First-principles data

Compound  Space group  Case  Theory  Result
Pt₂CuAl intermetallic  P4/mmm, tetragonal  Hg substitutional on Al (HgAl), 1 of 8 replaced  BEEF-vdW  DOS within ~0.4 eV of E_F 0.248 states/eV per atom
PtCu₅Zn₆ intermetallic  Immm, orthorhombic  (001)-oriented surface, film thickness 5.7 Å  DFT (PBEsol)  average nearest-neighbor distance 2.535 Å; separation of the film's two opposite outermost atomic planes 3.980 Å; minimum interatomic distance 2.483 Å